When Fe-site Hf in Ru₂FeAl [R3̄m, no. 166] (1 out of 8) is calculated with DFT (PBEsol), the a-axis lattice constant is 4.200 Å, the cell parameter along the c axis is 10.29 Å, the avg. dopant–NN distance (8 neighbors) is 2.650 Å and the ΔV/V (per-atom volumes) is 1.980 %.

When LaIrSbO₆ [P312, no. 149] is calculated with DFT (r2SCAN), the a-axis lattice constant is 5.295 Å and the cell parameter along the c axis is 5.173 Å.

We ran DFT (r2SCAN) on ordered AlAs₀.₈Sb₀.₂ [Cm, no. 8] and found that its a-axis lattice constant is 7.069 Å, its b is 20.44 Å and its cell parameter along the c axis is 4.083 Å.

When CaTi2Ir3 [P4/mmm] is calculated with DFT (r2SCAN), the a-axis lattice constant is 3.061 Å and the cell parameter along the c axis is 10.59 Å.

We ran DFT (r2SCAN) on Co-site Cr in Heusler Co₂MnGa (1 out of 16) (remark: doubtful) and found that its a-axis lattice constant is 5.704 Å, its avg. dopant–NN distance (8 neighbors) is 2.525 Å and its ΔV/V (per-atom volumes) is 1.417 %.

We ran DFT (r2SCAN) on Hg-site Bi (site 1 of 2) in ordered Cd₀.₂₅Hg₀.₇₅Te [Amm2, no. 38] (1 out of 12) and found that its a-axis lattice constant is 4.720 Å, its b is 9.325 Å, its cell parameter along the c axis is 13.21 Å, its avg. dopant–NN distance (4 neighbors) is 3.048 Å and its ΔV/V (per-atom volumes) is 2.459 %.

When Au substituting for Te (site 3 of 3) in α-As2Te3 [C2/m] (1 in 18) is calculated with r2SCAN+rVV10, the a-axis lattice constant is 14.13 Å, the b is 4.040 Å, the cell parameter along the c axis is 10.05 Å, the avg. dopant–NN distance (3 neighbors) is 2.755 Å and the ΔV/V (per-atom volumes) is -3.047 %.

When MgZr₂N [R3m, no. 160] is calculated with DFT (r2SCAN), the a-axis lattice constant is 3.294 Å, the cell parameter along the c axis is 23.20 Å, the ρ_calc is 5.045 g/cm3, the average nearest-neighbor distance ⟨dNN⟩ is 2.505 Å and the shortest interatomic distance is 2.251 Å.

We ran DFT (r2SCAN) on ScZrPd₄Ga₂ [P6̄m2, no. 187] and found that its a-axis lattice constant is 4.281 Å and its cell parameter along the c axis is 8.574 Å.

When Al substituting for Zn in NbPt9Zn2 [P4/mmm] (1 in 4) is calculated with DFT (r2SCAN), the a-axis lattice constant is 3.930 Å, the cell parameter along the c axis is 11.69 Å, the avg. dopant–NN distance (12 neighbors) is 2.768 Å and the ΔV/V (per-atom volumes) is 0.012 %.

When Ca-site Na (site 2 of 2) in Ca₂ScAgTe₄ [P2/m, no. 10] (1 out of 8) is calculated with DFT (r2SCAN), the a-axis lattice constant is 7.577 Å, the b is 4.303 Å, the cell parameter along the c axis is 7.677 Å, the avg. dopant–NN distance (6 neighbors) is 3.180 Å and the ΔV/V (per-atom volumes) is -0.527 %.

When Ag-site Ga in Ag₂CO₃ [P2₁/m, no. 11] (1 out of 12) is calculated with DFT (PBEsol), the a-axis lattice constant is 3.217 Å, the b is 9.601 Å, the cell parameter along the c axis is 4.874 Å, the avg. dopant–NN distance (3 neighbors) is 2.029 Å and the ΔV/V (per-atom volumes) is 0.912 %.

We ran DFT (r2SCAN) on Sn2Ge3Si7 [Cm] and found that its a-axis lattice constant is 13.33 Å, its b is 4.018 Å and its cell parameter along the c axis is 11.39 Å.

When Ca₂NiC₂ [P3̄m1, no. 164] is calculated with DFT (r2SCAN), the a-axis lattice constant is 4.475 Å and the cell parameter along the c axis is 4.943 Å.

When ZrTaCr₂O₈ [Cmmm, no. 65] is calculated with DFT (r2SCAN), the a-axis lattice constant is 6.534 Å, the b is 6.545 Å and the cell parameter along the c axis is 6.162 Å.

We ran DFT (r2SCAN) on Y2S2Te [Immm] and found that its a-axis lattice constant is 4.195 Å, its b is 5.354 Å, its cell parameter along the c axis is 13.47 Å, its ρ_calc is 4.055 g/cm3, its average nearest-neighbor distance ⟨dNN⟩ is 2.793 Å and its avg. distance from Y to its 6 NNs is 2.843 Å.